The (100) surface plane of zirconium nickel copper silicide (ZrNiCuSi2) (I-4m2) (film thickness 3.7 Å) was studied in DFT (PBEsol), where its work function equals 4.07 eV.
A neutral Pt vacancy in PtPd4Cu3 (Pmma) (32-atom cell) was studied in DFT (r2SCAN), where its density of states within about 0.4 eV of the Fermi level equals 0.909 states/eV per atom.
Within TASK, an Al_{Mg} center in magnesium beryllium zinc oxide (MgBeZn2O4) (I-42m) (substitution level 1/4) is found to have a reflectance at 589 nm of 0.102 %, a refractive index at 589 nm of 1.030, an extinction coefficient at 589 nm of 0.058, a refractive index at 193 nm of 1.865 and an extinction coefficient at 193 nm of 0.218.
the Co-Pd compound Co3Pd (P6_3/mmc) was studied in DFT (r2SCAN), where its lattice constant a equals 5.174 Å, its lattice constant c equals 4.108 Å, its density equals 9.878 g/cm³, its mean distance to the nearest neighbour equals 2.470 Å and its shortest distance between two atoms equals 2.430 Å.
A (0001) slab of Ge3N4 (around 8 angstroms thick, outermost nitrogen swapped out for antimony) was studied in DFT (r2SCAN), where its ionization potential equals 5.33 eV.
The (110) surface plane of indium gallium aluminum nitride (InGa2Al2N5) (I4mm) (film thickness 8.6 Å) was studied in DFT (PBEsol), where its surface energy equals 0.81 J/m².
silver mercury bismuth oxide (AgHg3BiO6) (R-3c) was studied in DFT (r2SCAN), where its calculated band gap equals 0.44 eV.
Within DFT (r2SCAN), PbGe4O9 (P-6c2) is found to have a mean electron mass of 0.77 electron masses.
The (100) surface plane of molybdenum nitride (Mo2N) (Pmmn) (film thickness 4.3 Å) was studied in DFT (PBEsol), where its surface energy equals 2.93 J/m².
Ge substituting for Ga (8-fold site) in Au8Ga3Sn2 (C2/m) (1 in 6) was studied in DFT (PBEsol), where its density of states within about 0.4 eV of the Fermi level equals 0.312 states/eV per atom.
Within optB88-vdW, the Ca-Ir-In compound CaIr2In7 (I4/mmm) is found to have a density of states within about 0.4 eV of the Fermi level of 0.506 states/eV per atom.
An As_{Te} center in palladium manganese telluride (Pd2MnTe4) (I4_1/amd) (substitution level 1/16) was studied in PBEsol+DMFT, where its largest lasting moment of a d shell in the paramagnet equals 3.344 μB and its largest instantaneous moment of a d shell equals 3.555 μB.